- α-cristobalite SiO2(101) with 4.9 single silanols per nm², reaction Ta-O-H* + GaMe3 → Ta-O-GaMe2* + CH4 (next cycle's ligand exchange; following O-H* + TaCl5 → O-TaCl4* + HCl and then O-TaCl4* + H2O → O-TaCl3(OH)* + HCl and then O-TaCl3(OH)* + H2O → O-TaCl2(OH)2* + HCl and then O-TaCl2(OH)2* + H2O → O-TaCl(OH)3* + HCl and then O-TaCl(OH)3* + H2O → O-Ta(OH)4* + HCl; the grafted Ta is bonded to one O and one OH of the surface), 1.63 nm² cell: RPBE//r2SCAN+rVV10 (remark: r2SCAN+rVV10 missed its lab check on barriers; other bonds change too) activation barrier (from the adsorbed state) 0.74 eV, transition-state energy (relative to the separated reactants) 0.73 eV, reverse barrier (from the adsorbed products) 1.64 eV
- β-Si3N4(0001) with a NH2 coverage of 6.0 nm⁻² and a NH coverage of 6.0 nm⁻², etch step (*N)SiF3 + HF(g) + HF(g) → *NH + HF(g) + SiF4(g) (HF breaking the last Si-N back bond, with a second HF as the proton's relay; once the site has reacted with 2 HF; the site also has a dative bond), 1.50 nm² slab cell: ωB97M-V//r2SCAN+rVV10 (remark: r2SCAN+rVV10 missed its lab check on barriers; a higher saddle may lie on the way; a lower path may exist; other bonds change too; the reference surface relaxed to a lower form; the saddle covers only a later part of the step) activation barrier (from the adsorbed state) 2.01 eV